Computed values

[DFT-r2SCAN] a-InGaZnO4 cooled at a rate of 270 × 10¹² K/s, In atom (with a share of the trapped electrons; neighbours O at 1.99, 2.20 and 2.21 Å; nearest metal Zn at 2.53 Å; 4.02 Å from the defect) at interstitial H (charge -1; as a hydroxyl; nearest metals Zn at 2.1 Å, Ga at 2.3 Å, Ga at 2.5 Å, In at 2.9 Å and In at 3.2 Å) (remark: such values missed their lab check, which had only other elements; a learned potential made the glass; metals trap two of the electrons, and in HSE06 such forms are almost never as stable as charge +1; includes a lasting rearrangement of the glass; the sign means little, as η is near 1): indium-115 quadrupolar coupling C_Q = 367 MHz, asymmetry ηQ of the quadrupole coupling tensor = 1
[DFT-r2SCAN] amorphous In-Ga-Zn oxide (In:Ga:Zn = 2:2:1), In atom (bonded to 6 O at 2.04 to 2.50 Å), defect-free, quenched sample 8 (remark: such values missed their lab check, which had only other elements; a learned potential made the glass): indium-115 quadrupolar coupling C_Q = -291 MHz, asymmetry ηQ of the quadrupole coupling tensor = 0.55
[HSE06 on r²SCAN geometries] amorphous In-Ga-Zn oxide (In:Ga:Zn = 2:1:1), In atom (bonded to 6 O; 3.45 Å from the defect) at an O vacancy holding one H (charge -1; as H on metal; the missing O was bonded to 1 In, 1 Ga and 2 Zn; nearest metals In at 1.8 Å, Zn at 2.0 Å, Zn at 2.3 Å, Ga at 2.7 Å and Ga at 3.5 Å) (remark: such values missed their lab check, which had only other elements; a learned potential made the glass; it may ionize in a larger cell; metals trap two of the electrons, and in HSE06 such forms are almost never as stable as charge +1): indium-115 quadrupolar coupling C_Q = -143 MHz